DFT results

DFT (PBEsol) predicts that the neutral point defect Tl<sub>i</sub> in BiTlLi<sub>2</sub>Cl<sub>6</sub> in No. 148 (30-atom cell) has a M<sub>tot</sub> per cell of 1 μB and a largest atomic spin magnetic moment of 0.339 μB.
r2SCAN+D3(BJ)-ATM gives Cu<sub>4</sub>Ag(001) in No. 12 (12.4 Å film) a theoretical band gap of 0.00 eV.
HISS gives Co2Al5 in P63/mmc a density of states within about 0.4 eV of the Fermi energy of 0.124 states/eV per atom.
HSE06 hybrid DFT predicts that Y<sub>3</sub>C in No. 166 has a density of states within about 0.2 eV of the Fermi energy of 0.961 states/eV per atom and a Fermi velocity averaged over the Fermi surface of 2.133 10⁵ m/s.